Calculated properties

Cu (Fm-3m), cleavage through a sheet of Nb on Cu sites in the (111) plane, 4.52 Nb per nm² or 1 per 4 primitive cells of the plane, neutral cell, cut between atomic planes 2.06 Å apart / RPBE on rescaled r²SCAN geometries (remark: not checked against measurements) / relaxed work of separation (both faces together): 2.36 J/m²
Co (P6$_{3}$/mmc), decohesion at a (0001) layer of tellurium atoms substituting for cobalt, Te areal density 4.78 nm⁻², i.e. 1 per 4 in-plane primitive cells, uncharged cell, interlayer spacing 1.98 Å at the cut / r²SCAN on rescaled PBEsol geometries (remark: not checked against measurements) / relaxed work of separation (both faces together): 1.887 J/m²
Al (Fm$\bar{3}$m), brittle cleavage parallel to the (111) crystallographic plane, split where the atomic layer spacing is 2.30 Å / PBEsol on rescaled r²SCAN geometries (remark: not checked against measurements) / relaxed work of separation (both faces together, in the 1×1 cell): 1.945 J/m² / rigid work of separation (both faces together, unrelaxed): 1.948 J/m² / peak traction (in rigid separation, estimated at r2SCAN's peak opening): 12.3 GPa